Computed values

1. amorphous SiO2 with 4.1 OH per nm², reaction Ru(acac)2(CO)2 → Ru(acac)2(CO)* + CO (Ru(acac)2(CO)2 = bis(acetylacetonato)dicarbonylruthenium) at a full inhibitor layer of (dimethylamino)trimethylsilane (bound by SiMe3(NMe2) + H* → SiC3H9* + C2H7N; 2.8 per nm²), less one molecule per cell,, 1.45 nm² cell, gas at 10 Pa: transition-state theory on r2SCAN+rVV10 (remark: not checked against measurements; an unconfirmed saddle; crowded by its periodic images; one patch of a glass that a learned potential made; the slab has a lower form; with estimated vibrations) log10 of the net rate per site in s⁻¹ at 150 °C, ignoring competing reactions -20.4, log10 of the net rate per site in s⁻¹ at 250 °C, ignoring competing reactions -17.3, log10 of the net rate per site in s⁻¹ at 350 °C, ignoring competing reactions -15.1